Crystal; Case; Functional; Remark; Log10 of the reaction probability per collision from the gas (300 °C, if the layer doesn't block it)
HCOOH(ads) → HCOO(ads) + H(ads) on Me-amd-precovered (3.1 nm⁻²) Ru(0001); 1.59 nm² cell, Me-amd: N,N'-dimethylacetamidinate; harmonic transition-state theory on RPBE//rev-vdW-DF2; any barrier to entering the layer is left out; -12.8